Computed values

We ran HISS on Al2O3/In0.5Ga0.5As(110) with Ga_As near the interface (0.7 Å into the In0.5Ga0.5As from interface 1, the upper (110) face of In0.5Ga0.5As against Al2O3, at a site bonded to 1 Al + 2 Ga + 1 In) (remark: one site in one model; includes a wider rearrangement of the stack; the same calculation in HSE06 missed its lab check) and found that its defect effective U parameter centered on charge state +1 is 0.05 eV.

When the vapor-phase conversion of WH2Br3 and SiH4 into WH3Br2 and SiH3Br by exchange of ligands is calculated with transition-state theory with Eckart tunneling on r²SCAN-D4//ωB97X-D3(BJ) (remark: not checked against measurements; strong spin-orbit coupling is left out), the log10 k_HPL at 100 °C (k in cm³/molecule/s) is -23.2, the log10 k_HPL at 200 °C (k in cm³/molecule/s) is -21.2, the log10 k_HPL at 300 °C (k in cm³/molecule/s) is -19.9 and the log10 k_HPL at 400 °C (k in cm³/molecule/s) is -19.0.